{"formula": "wurtzite AlN", "sg": "P63mc", "case": "Si on N's site, in its lowest form at each charge", "experiment": "AlN (P63mc): defect level below the conduction band 200 meV (for Si, donor, activation energy, approximate)", "xc": "HSE06", "remark": "not checked against measurements", "transition level ε(0/+) measured from the VBM [eV]": 2.28, "pressure dependence of the (+1/0) level above EV, d(ET − EV)/dP [meV/GPa]": 10, "pressure dependence of the (+1/0) level depth below EC, d(EC − ET)/dP [meV/GPa]": 34}
{"formula": "Si2H6 adsorbed on Ni-terminated δ-Ni2Si(100) (axes b < a < c)", "xc": "rev-vdW-DF2", "shortest Si–Ni bond length between adsorbate and surface [Å]": 2.29, "shortest H–Ni bond length between adsorbate and surface [Å]": 1.56, "maximum Si-H bond length within the adsorbate [Å]": 1.77, "Si–Si bond length in the adsorbate [Å]": 2.37}
{"formula": "Ta at the Σ5 (310)[001] symmetric tilt boundary in body-centred cubic Mo", "case": "substituting for Mo, 3.19 solute atoms per nm²", "xc": "PBEsol + Landauer transport", "remark": "the same calculation in r2SCAN missed its lab check on pure metals' clean boundaries; the solute hardly binds there; the solute's site lies off the boundary plane; may not be converged", "solute contribution to the specific grain boundary resistance [fΩ m²]": 0.079, "AR [fΩ m²]": 0.716, "average electron reflection coefficient [%]": 47.6, "conductance per area from the Landauer formula [×10¹⁵ S/m²]": 0.6641}
{"formula": "HfO2:Ce (Pca2₁, Ce on 6.25% of cation sites)", "case": "stress-free, one quasi-random Hf30Ce2O64 cell, single domain, axis 1 the long one and 3 along the polarization as counted from fluorite", "xc": "r²SCAN+rVV10", "remark": "not checked against measurements", "elastic constant C11 [GPa]": 394, "elastic constant C22 [GPa]": 408, "elastic constant C33 [GPa]": 396, "elastic constant C23 [GPa]": 136, "elastic constant C13 [GPa]": 120, "elastic constant C12 [GPa]": 157}